Relaxed structures from a DFT study of these cases:
- C on O's site with added F near the interface of amorphous HfO2 on amorphous InGaZnO4
- C on O's site near the interface of amorphous HfO2 on amorphous InGaZnO4

They can include metastable forms and reference structures, such as a clean host or a free molecule. Learned potentials proposed many of the starting structures, and made any amorphous part.

A periodic cell (CFGa20Hf40In20O159Zn20, charge +1), relaxed in r2SCAN:
261
Lattice="11 0 0 0 11 0 0 0 26.3517" pbc="T T T"
O 7.887 1.044 0.052
O 6.065 8.409 0.105
In 1.735 9.326 0.238
O 4.39 5.72 0.447
O 5.203 0.091 0.467
Ga 0.889 4.364 0.722
O 3.445 8.272 0.687
In 9.528 2.184 0.876
O 10.399 5.623 0.893
Zn 5.248 2.034 0.977
O 0.221 7.984 1.127
O 7.647 9.786 1.539
Zn 6.999 7.511 1.583
O 7.206 5.443 1.679
In 4.857 9.571 1.817
In 1.894 1.067 1.878
In 9.712 9.561 1.86
O 0.748 10.321 1.856
O 0.795 2.878 1.999
O 1.858 5.398 1.998
Zn 7.27 0.6 2.058
O 3.675 2.17 2.173
Ga 9.016 5.536 2.239
In 3.658 6.607 2.227
O 6.643 2.428 2.33
O 8.799 7.473 2.32
Ga 0.67 6.8 2.486
O 9.257 3.693 2.629
O 9.246 0.912 2.674
Zn 6.206 4.212 2.85
O 5.386 7.757 2.781
O 3.218 10.479 2.803
Zn 2.945 3.78 2.881
O 1.99 7.862 3.166
O 5.864 10.867 3.416
O 4.533 4.85 3.452
Ga 1.647 9.662 3.572
Zn 4.25 0.965 3.679
O 10.482 5.957 3.659
Zn 8.185 2.463 3.805
In 0.117 3.866 3.8
O 10.335 9.315 3.936
O 1.236 0.651 4.095
O 7.703 5.986 4.534
In 9.143 7.619 4.531
In 10.204 0.395 4.59
O 2.011 3.993 4.592
In 5.828 7.163 4.735
Ga 6.871 10.38 4.843
O 3.709 6.783 4.882
O 6.827 3.259 5.002
O 7.303 8.65 5.02
O 10.191 2.648 5.195
O 8.197 0.646 5.284
O 3.777 1.77 5.366
O 2.178 9.509 5.42
In 3.69 4.776 5.53
Ga 7.301 4.793 5.88
Zn 5.491 2.174 5.982
Ga 2.993 7.979 6.017
In 2.045 0.683 6.072
O 5.993 0.093 6.348
O 5.674 5.59 6.313
O 9.873 7.567 6.521
O 10.993 10.727 6.486
O 4.758 8.415 6.669
Zn 0.415 8.807 6.767
Ga 10.592 3.072 6.944
Ga 7.743 0.965 7.119
O 1.78 7.414 7.25
Ga 4.801 10.11 7.313
O 0.075 4.778 7.412
O 8.395 4.814 7.366
O 0.99 1.949 7.599
O 3.308 4.541 7.568
Ga 9.75 6.103 7.582
O 6.459 2.292 7.677
Zn 5.634 6.964 7.718
O 3.207 10.88 7.719
O 9.186 2.13 7.782
Zn 1.736 5.641 8.017
O 8.437 10.59 8.167
In 10.428 0.371 8.405
O 7.34 7.072 8.644
O 0.696 9.585 8.856
O 5.874 10 8.905
In 7.824 3.462 8.971
Zn 1.921 2.364 9.19
In 7.896 8.921 9.214
Zn 5.326 1.705 9.259
Ga 4.172 4.642 9.257
O 4.645 6.471 9.293
O 10.338 6.702 9.307
Ga 2.472 10.12 9.296
O 3.83 2.834 9.666
O 3.668 8.9 9.765
C 5.495 10.835 9.806
O 2.435 5.552 10.024
O 6.103 4.42 10.055
Ga 0.077 8.326 10.077
O 7.096 1.905 10.245
O 2.228 0.591 10.351
O 10.2 0.889 10.372
O 9.224 3.915 10.481
Ga 3.255 7.288 10.503
In 6.39 6.51 10.59
O 9.456 8.988 10.638
Ga 9.687 5.672 10.716
O 1.285 2.937 10.937
O 6.795 8.586 11.056
O 1.499 7.932 11.157
In 8.453 0.81 11.347
Ga 1.684 4.63 11.524
Zn 0.699 0.542 11.593
O 8.246 6.32 11.624
Ga 5.833 10.129 11.65
In 3.246 2.055 11.664
Zn 6.567 3.234 11.775
O 0.031 5.356 11.929
O 4.577 6.873 11.94
F 5.233 1.669 12.204
O 3.353 4.119 12.21
In 9.958 3.305 12.472
In 8.6 8.35 12.49
O 0.245 9.906 12.55
O 7.404 10.616 12.706
O 7.995 2.26 12.855
Ga 4.422 5.344 12.944
O 4.578 9.716 12.876
Ga 1.053 8.307 13.01
O 10.738 1.503 13.107
O 6.121 4.572 13.169
O 2.548 1.033 13.319
O 2.006 6.675 13.506
O 10.38 7.515 13.452
Zn 5.479 8.165 13.558
O 0.987 3.869 13.659
Zn 7.746 5.767 13.735
O 7.241 7.62 13.826
O 9.356 4.629 14.006
Zn 10.333 10.688 13.964
Hf 0.2 5.731 14.197
Zn 3.327 10.383 14.17
Hf 7.208 1.053 14.521
Hf 1.311 2.099 14.525
O 1.903 8.909 14.698
O 4.255 5.586 14.781
O 5.504 2.295 15.062
O 8.81 10.921 15.092
Hf 2.966 7.165 15.32
O 4.686 8.267 15.339
Hf 5.644 4.267 15.424
O 0.536 0.293 15.493
O 8.205 2.357 15.719
O 7.313 5.231 15.715
O 6.006 10.875 15.736
O 2.738 2.622 15.889
O 10.84 2.722 15.889
O 1.621 5.679 15.861
O 10.156 5.995 15.964
O 3.245 10.795 16.075
Hf 9.153 4.229 16.205
Hf 9.777 1.101 16.492
Hf 4.468 1.286 16.561
Hf 1.276 9.768 16.732
Hf 5.844 9.066 16.808
O 7.5 8.031 16.921
O 10.786 8.26 17.121
O 2.371 7.896 17.153
O 5.329 4.275 17.346
Hf 0.565 6.414 17.476
Hf 1.761 3.364 17.57
O 10.887 4.31 17.647
O 10.413 10.606 17.746
O 5.079 7.426 17.907
O 5.83 1.485 18.044
O 8.293 4.595 17.976
Hf 6.746 6.109 18.135
Hf 9.021 8.737 18.138
O 9.294 1.964 18.263
O 3.452 2.279 18.293
O 2.185 10.29 18.375
O 5.057 9.948 18.52
O 7.909 10.389 18.487
O 2.109 5.158 18.584
O 1.003 2.021 18.761
Hf 3.523 8.508 19.027
Hf 5.215 3.225 19.171
O 8.113 7.174 19.205
Hf 9.819 3.745 19.298
O 10.57 6.128 19.322
Hf 9.685 0.402 19.617
Hf 6.301 0.264 19.745
Hf 2.549 0.845 19.723
O 5.839 5.293 19.692
O 1.645 7.776 19.698
O 9.975 9.018 19.944
O 6.837 2.497 20.173
O 4.553 1.278 20.39
Hf 1.369 5.774 20.404
O 8.634 4.752 20.542
O 0.515 0.175 20.627
O 2.997 9.927 20.618
O 9.689 2.179 20.74
O 0.398 4.047 20.744
O 4.257 7.597 20.657
O 4.155 3.837 20.798
O 8.113 0.145 20.875
Hf 9.244 6.65 20.929
Hf 0.777 9.131 21.053
O 2.265 2.006 21.413
O 5.984 9.929 21.443
Hf 4.671 5.726 21.591
Hf 7.521 3.541 21.745
O 0.144 7.03 21.754
Hf 0.367 2.236 21.87
O 7.911 7.825 21.853
O 2.545 5.94 22
Hf 4.121 2.34 22.334
O 6.512 5.213 22.28
Hf 4.182 9.226 22.262
Hf 7.904 9.777 22.378
O 2.078 8.693 22.604
O 10.082 9.552 22.565
O 4.024 0.223 22.846
O 6.156 2.419 22.882
O 8.951 5.64 22.867
O 5.091 7.391 23.093
O 4.154 4.297 23.217
O 8.711 2.898 23.254
O 0.608 0.819 23.454
O 0.4 3.398 23.523
Hf 1.533 6.973 23.467
Hf 7.246 6.732 23.565
O 8.519 0.121 23.995
O 7.265 8.767 24.107
O 3.267 2.124 24.306
Hf 9.7 4.417 24.346
Hf 10.399 10.424 24.371
O 3.957 9.264 24.52
O 6.124 0.303 24.562
Hf 7.312 1.988 24.576
O 0.092 6.024 24.599
O 2.951 6.345 24.713
Hf 4.126 0.24 24.87
O 5.893 5.84 24.887
O 0.616 8.631 24.889
Hf 1.203 2.075 25
Hf 4.014 4.353 25.184
O 8.486 6.353 25.271
Hf 4.58 7.419 25.328
O 8.258 3.592 25.623
O 5.587 3.069 25.716
Hf 7.276 10.024 25.784
O 10.791 0.822 25.922
O 10.759 3.361 25.933
Hf 10.159 7.277 25.871
O 9.305 9.256 25.904
O 2.27 3.698 26.015
O 2.381 0.387 26.111
Zn 6.884 4.843 26.229

A periodic cell (CFGa20Hf40In20O159Zn20, charge +1), relaxed in r2SCAN:
261
Lattice="11 0 0 0 11 0 0 0 26.3517" pbc="T T T"
O 7.89 1.072 0.064
O 6.047 8.439 0.11
In 1.712 9.354 0.26
O 5.206 0.109 0.471
O 4.36 5.742 0.451
Ga 0.847 4.385 0.73
O 3.425 8.3 0.691
In 9.54 2.18 0.899
O 10.366 5.642 0.92
Zn 5.223 2.044 0.97
O 0.195 7.999 1.155
O 7.639 9.799 1.548
Zn 6.979 7.512 1.559
O 7.178 5.452 1.669
In 4.852 9.586 1.814
In 1.869 1.084 1.889
In 9.693 9.551 1.888
O 0.725 10.33 1.893
O 0.738 2.878 1.994
O 1.825 5.418 2.002
Zn 7.255 0.607 2.067
O 3.653 2.188 2.173
In 3.625 6.639 2.216
O 6.62 2.428 2.32
Ga 8.977 5.552 2.266
O 8.757 7.477 2.352
Ga 0.643 6.818 2.518
O 9.224 0.928 2.701
O 9.228 3.715 2.651
Zn 2.918 3.812 2.835
Zn 6.158 4.202 2.79
O 5.373 7.763 2.77
O 3.214 10.507 2.789
O 1.979 7.878 3.174
O 4.518 4.876 3.427
O 5.845 10.862 3.422
Ga 1.683 9.685 3.591
Zn 4.241 0.989 3.684
O 10.467 5.989 3.715
Zn 8.162 2.447 3.802
In 0.077 3.864 3.817
O 10.273 9.29 3.98
O 1.22 0.642 4.12
O 1.983 3.981 4.543
O 7.725 5.939 4.523
In 10.183 0.379 4.611
In 9.101 7.617 4.571
In 5.816 7.082 4.686
O 3.708 6.79 4.886
Ga 6.806 10.324 4.859
O 6.797 3.164 5.012
O 7.247 8.591 5.081
O 10.146 2.615 5.192
O 8.166 0.553 5.298
O 3.756 1.79 5.37
O 2.216 9.525 5.423
In 3.654 4.757 5.488
Ga 7.295 4.709 5.835
Zn 5.459 2.108 6.046
Ga 2.987 7.975 6.032
In 2.035 0.694 6.101
O 5.675 5.514 6.248
O 5.945 10.996 6.378
O 10.964 10.696 6.501
O 9.639 7.659 6.758
O 4.73 8.376 6.758
Zn 0.405 8.816 6.796
Ga 10.535 3.041 6.946
Ga 7.721 0.874 7.113
O 1.678 7.381 7.158
O 8.454 4.619 7.262
O 0.064 4.763 7.33
Ga 4.758 10.06 7.421
O 3.263 4.646 7.495
O 0.939 1.933 7.615
Ga 9.694 5.992 7.588
O 6.45 2.166 7.716
Zn 5.623 6.866 7.657
O 3.147 10.853 7.736
O 9.163 2.053 7.804
Zn 1.683 5.64 8.033
O 8.43 10.536 8.184
In 10.445 0.369 8.437
O 7.43 6.764 8.502
In 8.336 8.562 8.572
O 0.653 9.526 8.843
In 7.783 3.373 8.941
O 5.585 10.61 9.057
Ga 4.128 4.554 9.177
O 4.653 6.397 9.231
Zn 1.845 2.296 9.292
O 10.372 6.613 9.283
Ga 2.425 10.07 9.304
Zn 5.352 1.664 9.377
O 3.751 2.745 9.398
O 3.639 8.813 9.649
O 6.062 4.304 9.918
O 6.441 8.761 9.889
O 2.446 5.485 10.039
Ga 0.069 8.273 10.088
C 5.837 9.845 10.077
O 2.148 0.536 10.344
O 7.067 1.82 10.337
O 10.188 0.861 10.412
In 6.413 6.347 10.439
O 9.355 8.861 10.442
O 9.024 3.944 10.543
Ga 3.281 7.212 10.466
Ga 9.69 5.646 10.73
O 0.955 2.938 10.886
O 1.529 7.965 11.138
In 8.418 0.53 11.263
Ga 1.731 4.449 11.547
O 8.212 6.444 11.483
Zn 0.728 0.535 11.642
In 3.73 1.686 11.616
Zn 6.806 3.118 11.818
O 4.681 6.751 11.837
O 0.067 5.33 11.881
Ga 5.511 10.562 11.918
O 3.474 3.89 12.035
In 10.076 3.154 12.293
O 7.458 10.165 12.444
In 8.709 8.377 12.483
O 0.073 9.838 12.502
O 8.179 2.007 12.843
Ga 4.495 5.166 12.8
O 4.432 9.512 12.908
Ga 1.052 8.304 12.989
O 6.204 4.432 13.085
F 5.777 0.993 13.238
O 10.9 1.493 13.195
O 2.634 0.966 13.308
O 10.398 7.449 13.386
O 2.023 6.686 13.463
Zn 5.52 8.085 13.528
O 1.206 3.893 13.553
Zn 7.816 5.681 13.62
O 7.269 7.522 13.683
O 9.447 4.531 13.892
Zn 10.419 10.722 14.015
Hf 0.246 5.671 14.103
Zn 3.309 10.333 14.237
Hf 1.482 2.133 14.463
O 4.271 5.554 14.617
Hf 7.307 1.118 14.659
O 1.872 8.886 14.69
O 8.908 10.959 15.155
O 5.653 2.383 15.304
Hf 2.977 7.131 15.264
O 4.733 8.179 15.345
O 0.665 0.299 15.518
Hf 5.644 4.341 15.477
O 7.374 5.202 15.572
O 8.388 2.415 15.749
O 1.673 5.635 15.839
O 6.099 10.894 15.828
O 2.888 2.613 15.881
O 0.095 2.773 15.921
O 10.215 6.018 15.866
O 3.353 10.716 16.13
Hf 9.173 4.304 16.178
Hf 9.949 1.171 16.508
Hf 4.516 1.275 16.632
Hf 5.807 9.09 16.809
Hf 1.296 9.748 16.754
O 7.479 8.08 16.948
O 2.374 7.882 17.124
O 10.779 8.272 17.13
O 5.394 4.461 17.406
Hf 0.581 6.423 17.43
Hf 1.751 3.373 17.493
O 10.869 4.358 17.637
O 10.434 10.631 17.761
O 8.289 4.695 17.934
O 5.067 7.484 17.983
O 5.871 1.561 18.102
Hf 9.024 8.79 18.15
Hf 6.715 6.184 18.231
O 9.342 2.011 18.256
O 3.478 2.331 18.299
O 2.19 10.303 18.397
O 5.057 10.022 18.534
O 2.091 5.172 18.56
O 7.936 10.442 18.552
O 1.032 2.025 18.7
Hf 3.521 8.557 19.055
Hf 5.216 3.29 19.198
O 8.117 7.253 19.243
Hf 9.805 3.809 19.29
O 10.578 6.176 19.308
Hf 9.671 0.452 19.624
Hf 2.551 0.893 19.726
O 1.661 7.816 19.714
Hf 6.307 0.313 19.776
O 5.828 5.374 19.779
O 9.987 9.049 19.958
O 6.835 2.581 20.208
O 4.556 1.329 20.413
Hf 1.37 5.804 20.376
O 8.606 4.818 20.515
O 0.506 0.227 20.632
O 2.988 9.981 20.644
O 9.684 2.238 20.73
O 0.386 4.084 20.732
O 4.251 7.661 20.697
O 4.144 3.881 20.815
O 8.115 0.208 20.919
Hf 9.256 6.701 20.929
Hf 0.78 9.178 21.06
O 2.256 2.049 21.415
O 5.986 9.966 21.465
Hf 4.656 5.773 21.628
Hf 7.54 3.611 21.776
O 0.144 7.062 21.757
Hf 0.354 2.276 21.875
O 7.924 7.855 21.882
O 2.532 5.97 21.993
Hf 4.119 2.381 22.345
O 6.495 5.249 22.324
Hf 4.176 9.267 22.279
Hf 7.902 9.811 22.393
O 2.072 8.725 22.62
O 10.087 9.583 22.579
O 4.021 0.269 22.86
O 6.161 2.472 22.9
O 8.936 5.63 22.858
O 5.081 7.427 23.116
O 4.137 4.33 23.233
O 8.74 2.898 23.25
O 0.594 0.853 23.463
O 0.411 3.434 23.53
Hf 1.519 6.997 23.459
Hf 7.243 6.763 23.582
O 8.517 0.145 24.016
O 7.253 8.803 24.119
O 3.256 2.161 24.326
Hf 9.695 4.439 24.346
Hf 10.401 10.445 24.384
O 3.954 9.302 24.527
O 6.12 0.337 24.57
Hf 7.327 2.006 24.569
O 0.085 6.048 24.61
O 2.937 6.372 24.712
Hf 4.121 0.274 24.881
O 5.884 5.883 24.907
O 0.609 8.655 24.908
Hf 1.195 2.102 25.007
Hf 3.983 4.378 25.199
O 8.485 6.391 25.266
Hf 4.563 7.447 25.328
O 8.232 3.627 25.595
O 5.563 3.108 25.736
Hf 7.271 10.053 25.792
O 10.8 0.835 25.941
O 10.73 3.376 25.935
Hf 10.152 7.299 25.881
O 9.297 9.276 25.916
O 2.242 3.725 26.037
O 2.376 0.408 26.128
Zn 6.848 4.838 26.224

A periodic cell (CFGa20Hf40In20O159Zn20, charge +1), relaxed in r2SCAN:
261
Lattice="11 0 0 0 11 0 0 0 26.3517" pbc="T T T"
O 7.878 1.043 0.061
O 6.052 8.405 0.121
In 1.741 9.32 0.229
O 4.391 5.707 0.447
O 5.204 0.085 0.466
Ga 0.884 4.345 0.734
O 3.441 8.26 0.683
In 9.53 2.174 0.873
O 10.403 5.612 0.9
Zn 5.243 2.027 0.986
O 0.229 7.971 1.13
O 7.646 9.769 1.546
Zn 6.995 7.498 1.589
O 7.199 5.429 1.69
In 4.859 9.55 1.807
In 1.897 1.045 1.885
In 9.715 9.56 1.853
O 0.762 10.296 1.858
Zn 7.272 0.594 2.039
O 0.794 2.855 2.008
O 1.858 5.365 2.014
O 3.676 2.146 2.191
Ga 9.013 5.514 2.232
In 3.655 6.588 2.216
O 6.644 2.42 2.334
O 8.8 7.452 2.312
Ga 0.668 6.775 2.479
O 9.271 0.88 2.64
O 9.261 3.674 2.636
O 5.377 7.735 2.795
O 3.226 10.435 2.823
Zn 2.953 3.764 2.893
Zn 6.205 4.201 2.867
O 2.007 7.816 3.159
O 5.862 10.853 3.376
O 4.532 4.846 3.468
Ga 1.652 9.611 3.568
Zn 4.242 0.929 3.689
O 10.482 5.937 3.66
Zn 8.185 2.433 3.785
In 0.126 3.854 3.805
O 10.341 9.289 3.928
O 1.269 0.605 4.09
O 7.7 5.965 4.548
In 9.141 7.596 4.513
In 10.23 0.378 4.56
O 2.02 3.958 4.61
In 5.822 7.121 4.74
Ga 6.879 10.345 4.782
O 6.844 3.241 4.993
O 3.712 6.749 4.955
O 7.301 8.62 5.008
O 8.209 0.632 5.197
O 10.237 2.6 5.191
O 3.781 1.732 5.384
O 2.091 9.403 5.446
In 3.691 4.726 5.563
Zn 5.516 2.141 5.941
Ga 7.317 4.766 5.892
In 2.041 0.643 6.071
Ga 3.007 7.946 6.094
O 6.009 0.079 6.265
O 5.669 5.52 6.317
O 9.914 7.517 6.491
O 10.993 10.737 6.47
O 4.77 8.411 6.725
Zn 0.425 8.775 6.702
Ga 10.66 3.005 6.939
Ga 7.802 0.938 7.026
O 0.142 4.721 7.344
Ga 4.873 10.128 7.33
O 8.422 4.782 7.368
O 1.849 7.351 7.373
Ga 9.82 6.027 7.521
O 1.041 1.899 7.636
O 6.537 2.241 7.63
O 3.349 4.409 7.619
Zn 5.541 6.876 7.714
O 3.179 10.753 7.669
O 9.222 2.095 7.761
O 8.489 10.549 8.037
Zn 1.791 5.53 8.054
In 10.456 0.34 8.416
O 7.276 7.073 8.558
O 0.649 9.459 8.748
O 5.76 10.512 8.911
In 7.839 3.383 8.955
Zn 5.491 1.474 9.15
In 7.886 8.927 9.056
Zn 2.061 2.155 9.223
Ga 2.399 9.95 9.175
Ga 4.22 4.445 9.313
O 4.601 6.346 9.319
O 10.385 6.581 9.256
O 3.984 2.561 9.635
O 3.681 8.763 9.767
O 6.133 4.365 10.031
Ga 0.048 8.217 9.993
O 2.451 5.319 10.116
O 2.192 0.361 10.273
O 6.994 1.843 10.326
O 10.144 0.878 10.36
Ga 5.189 9.655 10.443
O 9.179 3.871 10.466
In 6.439 6.448 10.51
Ga 3.186 7.067 10.511
O 9.426 8.893 10.499
Ga 9.725 5.606 10.69
O 6.634 8.608 10.803
O 1.48 2.654 11.023
O 1.505 7.896 11.07
In 8.365 0.692 11.334
O 8.279 6.344 11.537
Zn 0.684 0.614 11.563
In 3.473 1.746 11.724
Ga 1.756 4.341 11.68
Zn 6.661 3.206 11.805
O 0.061 5.185 11.878
O 4.553 6.868 11.943
C 4.485 10.732 11.903
O 3.575 3.923 12.142
In 8.654 8.385 12.445
In 9.901 3.279 12.467
O 0.32 9.971 12.579
O 8.098 2.244 12.822
F 5.938 1.061 12.916
Ga 4.47 5.278 12.919
O 4.301 9.955 12.888
O 8.238 10.411 12.885
Ga 1.046 8.352 12.982
O 6.181 4.546 13.146
O 10.8 1.57 13.159
O 10.406 7.473 13.329
Zn 5.418 8.192 13.398
O 2.562 1.059 13.486
O 2.027 6.764 13.496
O 1.209 3.954 13.614
O 7.162 7.613 13.626
Zn 7.762 5.793 13.69
Zn 10.131 10.766 13.857
O 9.398 4.667 13.98
Hf 0.236 5.745 14.157
Zn 3.053 10.437 14.404
Hf 1.316 2.16 14.548
Hf 7.225 1.09 14.572
O 4.264 5.612 14.737
O 1.812 8.918 14.774
O 5.536 2.376 15.174
O 4.641 8.376 15.163
Hf 2.96 7.199 15.331
O 8.812 10.989 15.296
Hf 5.663 4.332 15.454
O 0.564 0.362 15.572
O 8.246 2.466 15.706
O 7.331 5.318 15.664
O 5.996 10.931 15.76
O 2.754 2.641 15.942
O 10.876 2.844 15.883
O 1.633 5.705 15.854
O 10.187 6.063 15.913
Hf 9.151 4.313 16.196
O 3.296 10.761 16.265
Hf 9.827 1.194 16.529
Hf 4.463 1.343 16.61
Hf 5.735 9.127 16.759
Hf 1.179 9.801 16.807
O 7.425 8.167 16.926
O 2.318 7.927 17.165
O 10.72 8.301 17.168
O 5.365 4.373 17.377
Hf 0.551 6.459 17.468
Hf 1.738 3.406 17.577
O 10.865 4.38 17.651
O 4.978 7.454 17.806
O 10.375 10.663 17.817
O 8.268 4.702 17.956
O 5.811 1.535 18.085
Hf 6.689 6.177 18.148
Hf 8.962 8.823 18.163
O 9.274 2.059 18.287
O 3.44 2.349 18.34
O 5.057 9.964 18.549
O 2.097 10.293 18.456
O 2.089 5.207 18.587
O 7.91 10.49 18.593
O 0.984 2.038 18.741
Hf 3.478 8.556 19.038
Hf 5.204 3.284 19.195
O 8.061 7.246 19.196
Hf 9.784 3.853 19.305
O 10.548 6.157 19.325
Hf 9.615 0.513 19.647
Hf 2.52 0.89 19.741
O 5.791 5.381 19.709
O 1.618 7.812 19.722
Hf 6.273 0.296 19.791
O 9.931 8.956 19.989
O 6.819 2.561 20.197
O 4.532 1.314 20.418
Hf 1.352 5.815 20.409
O 8.576 4.844 20.528
O 2.978 9.976 20.644
O 0.441 0.229 20.653
O 0.386 4.081 20.74
O 4.237 7.643 20.652
O 9.625 2.289 20.77
O 4.139 3.874 20.813
Hf 9.229 6.737 20.908
O 8.086 0.22 20.959
Hf 0.734 9.173 21.066
O 2.238 2.037 21.429
O 5.967 9.949 21.462
Hf 4.659 5.765 21.603
Hf 7.555 3.573 21.766
O 0.127 7.049 21.772
Hf 0.335 2.28 21.881
O 7.879 7.848 21.873
O 2.536 5.971 22.003
Hf 4.116 2.369 22.341
O 6.495 5.224 22.289
Hf 4.155 9.251 22.267
Hf 7.88 9.801 22.407
O 2.052 8.721 22.609
O 10.064 9.56 22.581
O 4.013 0.246 22.856
O 6.158 2.452 22.894
O 8.935 5.629 22.869
O 5.069 7.403 23.096
O 4.137 4.317 23.226
O 8.721 2.897 23.287
O 0.584 0.84 23.457
O 0.403 3.424 23.535
Hf 1.518 6.993 23.469
Hf 7.244 6.728 23.569
O 8.512 0.121 24.024
O 7.249 8.767 24.13
O 3.263 2.141 24.317
Hf 9.686 4.436 24.368
Hf 10.395 10.432 24.382
O 3.945 9.278 24.526
O 6.121 0.307 24.558
Hf 7.304 1.999 24.584
O 0.085 6.036 24.606
O 2.937 6.359 24.724
Hf 4.125 0.255 24.875
O 5.889 5.849 24.89
O 0.608 8.638 24.894
Hf 1.198 2.08 25.001
Hf 3.998 4.353 25.189
O 8.488 6.347 25.278
Hf 4.573 7.424 25.318
O 8.245 3.599 25.645
O 5.574 3.069 25.728
Hf 7.266 10.025 25.792
O 10.797 0.817 25.934
O 10.752 3.355 25.938
Hf 10.154 7.282 25.88
O 9.302 9.257 25.916
O 2.262 3.696 26.025
O 2.382 0.389 26.117
Zn 6.853 4.835 26.241
